Formula	System	Functional	Remark	Result
clean (110) facet of W	reaction [C4H7O]* + Mo(CO)6 → [C4H7O]Mo(CO)5* + CO at a full inhibitor layer of butanal (bound by butanal → C4H7O* + ½ H2; 4.0 per nm²), 1.48 nm² supercell, gas pressure 10 Pa	transition-state theory on r²SCAN+rVV10	not checked against measurements; from a constrained structure, not a true saddle; the separated products may be too high; with estimated vibrations	log10(net TOF / s⁻¹) at 150 °C, without competing reactions -19.9; log10(net TOF / s⁻¹) at 250 °C, without competing reactions -16.6; log10(net TOF / s⁻¹) at 350 °C, without competing reactions -14.3
W native oxide, modeled as a-WO₃ with 4.1 OH/nm²	reaction Ru(tmm)(CO)3 → Ru(tmm)(CO)2* + CO (Ru(tmm)(CO)3 = tricarbonyl(trimethylenemethane)ruthenium) at a full inhibitor layer of butylphosphonic acid (bound by BuPO3H2 + OH* → PC4H10O3* + H2O; 1.4 per nm²), less one molecule per cell,, 1.46 nm² supercell, gas pressure 10 Pa	transition-state theory on r²SCAN+rVV10	not checked against measurements; an unconfirmed saddle; one patch of a glass that a learned potential made; with estimated vibrations	log10(net TOF / s⁻¹) at 150 °C, without competing reactions -11.5; log10(net TOF / s⁻¹) at 250 °C, without competing reactions -9.4; log10(net TOF / s⁻¹) at 350 °C, without competing reactions -8.0
NH₂/NH-terminated amorphous Si₃N₄ (4.3 NH₂/nm², 4.3 NH/nm²)	reaction Ru(tmm)(CO)3 → RuC7H6O3(NH2)* (in which the surface's Si-N bond parts, with what it took from the surface in brackets; Ru(tmm)(CO)3 = tricarbonyl(trimethylenemethane)ruthenium), 1.16 nm² supercell, gas pressure 10 Pa	transition-state theory on HSE06-D3(BJ)//r²SCAN+rVV10	r2SCAN+rVV10 missed its lab check on sticking probabilities; its edge-sharing tetrahedra may be unusually reactive; one patch of a glass that a learned potential made; the product can fall back, so it assumes a further step that takes 1 s; the slab has a lower form; with estimated vibrations	log10(net TOF / s⁻¹) at 150 °C, without competing reactions -13.5; log10(net TOF / s⁻¹) at 250 °C, without competing reactions -11.4; log10(net TOF / s⁻¹) at 350 °C, without competing reactions -10.2; log10(net TOF / s⁻¹) at 450 °C, without competing reactions -10.6
amorphous HfO₂ with 6.7 OH per 100 Å² of surface	reaction AsH3 → AsH2* + H*, 1.19 nm² supercell, gas pressure 10 Pa	transition-state theory on rev-vdW-DF2//r²SCAN+rVV10	this method missed its lab check on sticking probabilities; one patch of a glass that a learned potential made; the product can fall back, so it assumes a further step that takes 1 s; with estimated vibrations	log10(net TOF / s⁻¹) at 150 °C, without competing reactions -29.8; log10(net TOF / s⁻¹) at 250 °C, without competing reactions -26.4; log10(net TOF / s⁻¹) at 350 °C, without competing reactions -24.0; log10(net TOF / s⁻¹) at 450 °C, without competing reactions -22.3
clean (111) facet of Cu	reaction SiH2(NEt2)2 → C8H21N2Si* + H* (by C-H scission; SiH2(NEt2)2 = bis(diethylamino)silane), 1.48 nm² supercell, gas pressure 10 Pa	transition-state theory on optB88-vdW//r²SCAN+rVV10	r2SCAN+rVV10 missed its lab check on sticking probabilities; assumes that the H is carried off; with estimated vibrations	log10(net TOF / s⁻¹) at 150 °C, without competing reactions 1.0; log10(net TOF / s⁻¹) at 250 °C, without competing reactions 0.3; log10(net TOF / s⁻¹) at 350 °C, without competing reactions -0.2; log10(net TOF / s⁻¹) at 450 °C, without competing reactions -0.5
clean (0001) facet of Ru	reaction Ti(NMe2)4 → C8H23N4Ti* + H* (by C-H scission; Ti(NMe2)4 = tetrakis(dimethylamido)titanium), 1.01 nm² supercell, gas pressure 10 Pa	transition-state theory on optB88-vdW//r²SCAN+rVV10	r2SCAN+rVV10 missed its lab check on sticking probabilities; crowded by its periodic images	log10(net TOF / s⁻¹) at 150 °C, without competing reactions 4.2; log10(net TOF / s⁻¹) at 250 °C, without competing reactions 4.2; log10(net TOF / s⁻¹) at 350 °C, without competing reactions 4.1; log10(net TOF / s⁻¹) at 450 °C, without competing reactions 4.1
pristine (100) surface of TiN	reaction MoCl5 → MoCl4* + Cl* at a full inhibitor layer of butanethiol (bound by BuSH → C4H9S* + ½ H2; 5.6 per nm²), 1.78 nm² supercell, gas pressure 10 Pa	transition-state theory on r²SCAN+rVV10	not checked against measurements; from a constrained structure, not a true saddle; other bonds change too; the adsorbed precursor is ionized, so this holds only at about one per cell; the inhibitors move aside, over an unknown barrier; the product can fall back, so it assumes a further step that takes 1 s; the reference layer relaxed to a lower form; the top may be a constrained point on the way into the layer; with estimated vibrations	log10(net TOF / s⁻¹) at 250 °C, without competing reactions -17.3; log10(net TOF / s⁻¹) at 400 °C, without competing reactions -13.8; log10(net TOF / s⁻¹) at 550 °C, without competing reactions -13.6
bare Mo(110)	reaction MoO2(acac)2 → MoO(acac)2* + O* (MoO2(acac)2 = bis(acetylacetonato)dioxomolybdenum) at a full inhibitor layer of acetylacetone (enol) (bound by Hacac → C5H7O2* + ½ H2; 3.3 per nm²), 1.54 nm² cell, gas at 10 Pa	transition-state theory on optB88-vdW//r²SCAN+rVV10	not checked against measurements; from a constrained structure, not a true saddle; the inhibitors move aside, over an unknown barrier; the product can fall back, so it assumes a further step that takes 1 s; the top may be a constrained point on the way into the layer; with estimated vibrations	log10(net TOF / s⁻¹) at 150 °C, without competing reactions -12.2; log10(net TOF / s⁻¹) at 250 °C, without competing reactions -13.4; log10(net TOF / s⁻¹) at 350 °C, without competing reactions -14.2